DFT results

| Formula | Space group | System | Functional | Remark | Formation enthalpy [eV] |
|---|---|---|---|---|---|
| ordered W0.5Mo0.5Se2 | C2/m | neutral Mo on the W site (Mo_W), 24-atom supercell, elemental reference states | revTPSS | doubtful: it includes the strain energy of another functional's geometry | -0.40 |
| ordered MoS0.5Se1.5 | P3m1 | neutral Se vacancy (V_Se) (site 3 of 3), 24-atom supercell, elemental reference states | rVV10 | doubtful: it includes the strain energy of another functional's geometry | 2.31 |
| Al1 As1 Ga1 Sb1 | Pmm2 | neutral Al vacancy (V_Al), 32-atom supercell, elemental reference states | MACE-MPA-0 (machine-learned potential) | - | 1.75 |
| ordered InP0.5Sb0.5 | R3m | neutral Sb vacancy (V_Sb) (site 1 of 2), 32-atom supercell, elemental reference states | PBEsol+D3 | doubtful: it includes the strain energy of another functional's geometry | 1.73 |
| C2 Si1 Ti1 | P63mc | neutral C vacancy (V_C) (next to 3 Si and 1 Ti), 32-atom supercell, elemental reference states | PBE | doubtful: it includes the strain energy of another functional's geometry | 1.99 |
| Ge5SiAsP5 | - | neutral As-on-P antisite (site 3 of 5) in a sheet, 36-atom cell, from the pure elements | PBEsol | doubtful: it includes the strain energy of another functional's geometry | -0.05 |
| PtSSe | P3m1 | neutral Se vacancy (site 2 of 2), 24-atom cell, from the pure elements | PBE+D3(BJ) | - | 1.96 |
| Al6N5P | P3m1 | neutral N vacancy (site 1 of 5), 36-atom cell, from the pure elements | revPBE | doubtful: it includes the strain energy of another functional's geometry | 5.34 |
| O2 Pb1 Zn1 | P4/nmm | neutral O vacancy (V_O) (next to 4 Pb), 32-atom supercell, elemental reference states | vdW-DF-cx | doubtful: it includes the strain energy of another functional's geometry | 3.56 |
| SnSi7C8 | Cm | neutral Si vacancy (site 5 of 7), 32-atom cell, from the pure elements | r2SCAN | - | 7.39 |
| Mn1 O4 Rh2 | Fd-3m | neutral Rh vacancy (V_Rh), 28-atom supercell, elemental reference states | r2SCAN | doubtful | 1.66 |
| Re (rhenium) | P63/mmc | neutral native Re interstitial (Re_i), 36-atom supercell, elemental reference states | SCAN | doubtful: it includes the strain energy of another functional's geometry | 5.41 |
| ordered WS0.25Se1.75 | Pm | neutral W vacancy (V_W) (site 2 of 4), 24-atom supercell, elemental reference states | rVV10 | - | 4.10 |
| AlAs (aluminium arsenide) | - | neutral native Al interstitial (Al_i), 54-atom host supercell, Al-rich regime | SevenNet-l3i5 (machine-learned potential) | - | 2.12 |
| B4 Sc1 V1 | Pmmm | neutral B vacancy (Vac_B) (site 2 of 2), 24-atom supercell, elemental reference states | LDA | doubtful: it includes the strain energy of another functional's geometry | 3.32 |
| Ge1 Mo1 Si7 W3 | Pm | neutral Si vacancy (V_Si) (site 6 of 7), 24-atom supercell, elemental reference states | PET-OMat-S (machine-learned potential) | - | 2.32 |
| Ag2 Sn2 Sr1 | I4/mmm | neutral Sn vacancy (V_Sn), 25-atom supercell, elemental reference states | LDA | - | 1.36 |
| In2GaAlO6 | R3 | neutral Ga vacancy, 40-atom cell, from the pure elements | AM05 | doubtful: it includes the strain energy of another functional's geometry | 8.96 |
| Ge2 N4 Si1 | Pm | neutral N vacancy (V_N) (site 8 of 8), 42-atom supercell, elemental reference states | PBE | - | 4.21 |
| BaScO2I | Cmcm | neutral I vacancy, 30-atom cell, from the pure elements | PBE | doubtful: it includes the strain energy of another functional's geometry | 3.23 |
| Nb1 S2 Se2 W1 | P-6m2 | neutral native W interstitial (W_i), 24-atom supercell, elemental reference states | PBE | doubtful: it includes the strain energy of another functional's geometry | 1.95 |
| Ir (iridium) | - | neutral native Ir interstitial (Ir_i), 27-atom supercell, elemental reference states | r2SCAN | doubtful | 11.33 |
| Zr2SiGeO8 | I-4 | neutral O vacancy (next to 1 Si), 24-atom cell, from the pure elements | PBE | doubtful: it includes the strain energy of another functional's geometry | 5.56 |
| CuO | P42/mmc | neutral H interstitial, 32-atom cell, O-rich | MACE-MPA-0 (machine-learned potential) | - | 0.03 |